Simulation summary

Calculations on orthorhombic Sr2CuNiN2 (Pmmm) (double counting: fixed, bands: pbesol, kelvin: 600) with PBEsol+DMFT at 600 K with a fixed double counting yield a relative DMFT spectral weight of the magnetic ions at the poorer gap edge (taken as 0 for no gap or a gap set by a wide band) of 0.00 %. With diffusion Monte Carlo on cohesion (with LDA's fixed nodes), we obtain for orthorhombic Ba2MgO3 (Fddd) a DMC atomization energy per atom of 4.80 eV/atom.